formula & symmetry & system & method & remark & result & measured \\
\hline
trigonal Co$_{2}$AlGa$_{2}$ & P$\bar{3}$m1 & - & HSE06 & - & elastic stiffness coefficient c$_{33}$ 339.2 GPa; elastic stiffness coefficient c$_{44}$ 59.09 GPa; VRH Poisson's ratio 0.296; speed of sound (longitudinal, polycrystalline) 5.982 km s⁻¹; shear sound speed (polycrystalline) 3.220 km s⁻¹; θ$_{D}$^el 452.8 K & - \\
trigonal Hf$_{2}$Zr$_{3}$N$_{4}$ & P$\bar{3}$m1 & at a pressure of 6 GPa & TM & - & calculated band-gap energy 0.0 eV & - \\
orthorhombic KTe & Pbam & - & MS2 & - & calculated lowest direct bandgap 1.262 eV & - \\
orthorhombic In$_{4}$GaPSb$_{4}$ & Imm2 & - & r2SCAN & - & formation energy -0.2 eV per atom & - \\
orthorhombic Fe$_{4}$Pd$_{3}$Pt$_{2}$ & Imm2 & - & PBEsol & - & near-Fermi-level density of states (DOS, window half-width ≈ 0.2 eV) 1.020 states/eV per atom; spin polarization around the Fermi energy -56.92 %; highest spin magnetic moment among all atomic sites 2.930 μ_B & - \\
orthorhombic Hg$_{3}$ZnS$_{2}$Se$_{2}$ & Cmm2 & [100] axis strained uniaxially by -2% & r2SCAN & - & ΔE vs. the undeformed cell 1.611 meV/atom; tension-positive uniaxial stress -0.958 GPa & - \\
monoclinic Pt$_{2}$NiAgCo$_{8}$ & P2/m & - & EAM (force field) & - & lowest optical-branch frequency at the BZ center (negative for an imaginary mode) 62.80 cm^-1 & - \\
Ba2ScTaO6 & P4/mmm & - & PBEsol & doubtful & electron band mass 0.43 mₑ & - \\
cubic ReW$_{3}$O$_{12}$ & Im$\bar{3}$m & - & PBEsol & - & cell volume per atom 14 Å3/atom & - \\
trigonal CTi$_{2}$ & P$\bar{3}$m1 & fixed CV$_{2}$ cell & r2SCAN & - & bulk modulus B 290 GPa & - \\
rhombohedral ZrWCSi & R3m & - & r2SCAN & - & a 3.272 Å; lattice constant c 18.84 Å; mass density 8.988 g/cm3; average nearest-neighbor distance 2.301 Å & - \\
CaPdGa2Ge & I4mm & - & SevenNet-0 (machine-learned potential) & - & G$_{Hill}$ 6.99 GPa; Young's modulus (Voigt–Reuss–Hill average) 20.24 GPa; elastic stiffness coefficient c$_{11}$ 64.51 GPa; elastic stiffness coefficient c$_{12}$ 55.44 GPa; elastic stiffness coefficient c$_{13}$ 67.91 GPa; elastic stiffness coefficient c$_{33}$ 111.2 GPa & - \\
triclinic C$_{16}$H$_{15}$ & P$\bar{1}$ & at a pressure of 1 GPa & r²SCAN+D3(BJ) & - & cell volume per atom 8 Å3/atom & - \\
monoclinic CoGe & C2/m & - & r²SCAN+rVV10 & - & formation energy -0.1 eV per atom & - \\
fcc Ag & - & - & MS-B86bl & - & calculated band-gap energy 0.0 eV & band gap 0 eV (a metal, no gap) \\
trigonal V$_{2}$Sn$_{2}$S$_{7}$Se & P3m1 & - & rVV10 & - & magnetization M 0.2 μ_B/atom & - \\
rhombohedral Nb$_{3}$Sb$_{2}$ & R$\bar{3}$m & at a pressure of 2 GPa & r2SCAN & - & a 5.824 Å; lattice constant c 21.53 Å; mass density 8.227 g/cm3; average nearest-neighbor distance 2.865 Å; shortest Sb nearest-neighbour distance 2.864 Å; longest Sb–neighbour distance in the first coordination sphere 2.997 Å & - \\
SrCaNI & P-6m2 & - & r2SCAN & - & bulk modulus B 50 GPa & - \\
trigonal HfZrTiSe$_{6}$ & P312 & ε$_{biax}$ = +1% in the (0001) plane & HSE06+D3 & - & calculated band-gap energy 0.8 eV & - \\
trigonal BaMoV$_{2}$O$_{8}$ & P$\bar{3}$m1 & - & r2SCAN & - & highest spin magnetic moment among all atomic sites 1.387 μ_B & - \\
YScTl2S4 & P2/m & - & r2SCAN & - & cell volume per atom 25 Å3/atom & - \\
cubic AgCd & Pm$\bar{3}$m & +2.25% biaxial strain in (001), no Poisson relaxation & PET-OMat-S (machine-learned potential) & - & lowest optical-branch frequency at the BZ center (negative for an imaginary mode) 104.8 cm^-1 & - \\
orthorhombic Ag$_{5}$Cu$_{3}$ & Amm2 & [010] axis strained uniaxially by +1.6% & PET-OMAD-S (machine-learned potential) & - & cell volume per atom 15 Å3/atom & - \\
rhombohedral SnSc$_{2}$Se$_{4}$ & R$\bar{3}$m & - & HSE06 & - & calculated band-gap energy 1.3 eV & - \\